According to r²SCAN, tetragonal CdZnS2 in P-4m2, No. 115 has a calculated band gap of 1.93 eV.
According to RPBE, a (11-20) slab of rhombohedral MgCdPo2 in R3m, No. 160 (remark: relaxed again to a volume 9% larger than its try's) has an adsorption energy of C by RPBE of 5.45 eV.
According to r²SCAN, a H interstitial defect in orthorhombic Sc3ZnGa2 in Cmcm, No. 63 has a binding energy of one added H atom of 0.75 eV, a volume that one added H atom takes up of 0.2 Å³ and a change of the cell's net moment with one H atom added of -0.64 μB.
According to r²SCAN, monoclinic PaFeAl in C2/m, No. 12 (remark: another defect is cheaper) has an energy of the cheapest swap of two unlike atoms of 2.48 eV.